Calculations on ZrTi₂Ge (Cmcm) with r²SCAN (remark: metallic, and in good metals electrons carry most of the heat) yield a B/G of 1.74, a longitudinal wave velocity of 6.11 km/s, a v_t of 3.49 km/s, an average speed of sound of 3.88 km/s, a θ_D of 440 K and a minimum lattice thermal conductivity κ_min of 1.1 W m-1 K-1.
With r²SCAN, we obtain for La₆InSn (P4/mmm) a mean net atomic charge of La from Bader analysis of 0.60 e, a mean net atomic charge of In from Bader analysis of -1.77 e and a mean net atomic charge of Sn from Bader analysis of -1.85 e.
With r²SCAN+rVV10, we obtain for C₂H₆ClN₃OS (P2₁/c) an average atomic basin volume of carbon from Bader analysis of 7.8 Å³, an average atomic basin volume of hydrogen from Bader analysis of 3.0 Å³, an average atomic basin volume of oxygen from Bader analysis of 18.7 Å³, an average atomic basin volume of nitrogen from Bader analysis of 14.0 Å³, an average atomic basin volume of sulfur from Bader analysis of 22.1 Å³ and an average atomic basin volume of chlorine from Bader analysis of 32.7 Å³.
With r²SCAN+rVV10, we obtain for La6Se5 (C2/m) a bulk elastic modulus of 64 GPa.
Calculations on Tl₂HfSb₂O₆ (C2/m) with r²SCAN+rVV10 yield a Tl 6s orbital occupancy per atom of 1.8, a band center ε_6s − E_VBM of occupied Tl states of -4.20 eV, a Tl 6p orbital occupancy per atom of 0.8, a band center ε_6p − E_VBM of occupied Tl states of -3.60 eV, a Hf 5d orbital occupancy per atom of 1.7 and a band center ε_5d − E_VBM of occupied Hf states of -4.42 eV.
With HSE, we obtain for Ba₂PdCl₆ (P2₁/c) a computed direct band gap of 3.36 eV and a bandgap calculated with spin–orbit coupling (SOC) of 3.24 eV.
With r²SCAN, we obtain for Sc2PtSi3 (Fmmm) an enthalpy of formation of -0.92 eV per atom.
With r²SCAN, we obtain for Y₂NiSi₃ (Fmmm) a shear modulus G of 80.3 GPa, a Young's modulus E of 194 GPa, a Poisson coefficient of 0.21, a calculated density of 4.81 g/cm^3, a bulk modulus under hydrostatic loading of 108 GPa and a universal elastic anisotropy (A_U) of 0.18.
With r²SCAN+rVV10, we obtain for C₂H₆AlBr₃Te (Pbcm) an effective electron mass in the c direction of 0.57 mₑ, a m_e* along a of 0.96 mₑ and an electron effective mass m_e* along the b direction of 1.3 mₑ.
Calculations on BaTi(PO4)2 (C2/m) with r²SCAN yield a Ti quadrupolar coupling constant C_Q (absolute value) of 23.4 MHz, a position of the highest-frequency peak in the titanium NQR spectrum of 5.02 MHz, a phosphorus electric field gradient (V_zz) of -2.58 ×10²¹ V/m² and an asymmetry parameter η of the P EFG tensor of 0.07.
Calculations on CsRb₅Br₆ (C2/m) with r²SCAN+rVV10 yield a bulk elastic modulus of 15 GPa.
With HSE, we obtain for Gd3BiSn4O14 (R-3m) a computed direct band gap of 4.79 eV and a bandgap calculated with spin–orbit coupling (SOC) of 4.48 eV.
With r²SCAN, we obtain for CaBe2Ge2-type ThCo₂P₂ a logarithmic volume derivative of the magnetic moment of 1.79 and a bulk modulus under hydrostatic loading of 180 GPa.
With r²SCAN, we obtain for La₈MgCo₂ (C2/m) a cell volume per atom of 31.8 Å³/atom.
Calculations on RbSrCrF6 (Imma) with r²SCAN+U yield a T_CW of 4.5 K.
Calculations on defect chalcopyrite HgGa₂Te₄ (I-4) with r²SCAN+rVV10 yield an energy separation between the two highest valence bands of 0.00 eV.
Calculations on LiAgTcF₆ (P-31c) with HSE yield a computed direct band gap of 3.93 eV.
With r²SCAN shifted to the HSE06 gap, we obtain for RbBa2Nb3O10 (P4/mmm) a direct absorption onset at α = 1 μm⁻¹ of 3.78 eV, a computed E_onset − E_g of 0.98 eV, a direct absorption onset at α = 10 μm⁻¹ of 4.30 eV, an absorption coefficient at 589 nm from direct transitions of 0.00 per μm and an ideal solar cell efficiency η (thickness L = 0.5 μm, direct absorption) of 0.2 %.
Calculations on Sr₆Zn₅ (Immm) with r²SCAN yield a cell volume per atom of 32.0 Å³/atom.
With r²SCAN, we obtain for YCo4Sn12 (Im-3) a tin electric field gradient (V_zz) of -21.4 ×10²¹ V/m² and an asymmetry parameter η of the Sn EFG tensor of 0.32.
With r²SCAN, we obtain for NbRhAuZn (P4mm) a niobium electric field gradient (V_zz) of 2.05 ×10²¹ V/m², an asymmetry parameter η of the Nb EFG tensor of 0.00, a Nb quadrupolar coupling constant C_Q (absolute value) of 15.9 MHz, a position of the highest-frequency peak in the niobium NQR spectrum of 2.64 MHz, a rhodium electric field gradient (V_zz) of 2.37 ×10²¹ V/m² and an asymmetry parameter η of the Rh EFG tensor of 0.00.
Calculations on FePt₃ (P6₃/mmc) with r²SCAN yield a volume-normalised absorption cross-section of a small spherical particle in water over 400–700 nm of 9.9 μm²/μm³ and a volume-normalised absorption cross-section of a small spherical particle in water over 700–1350 nm of 3.6 μm²/μm³.
Calculations on AgAu₄ (C2/m) with r²SCAN yield an enthalpy of formation of -0.04 eV per atom.
With r²SCAN+rVV10, we obtain for Rb₃TlU₂Te₆ (C2/m) a minimum uranium–tellurium bond distance d_min of 2.92 Å, a minimum thallium–tellurium bond distance d_min of 3.38 Å and a minimum rubidium–tellurium bond distance d_min of 3.52 Å.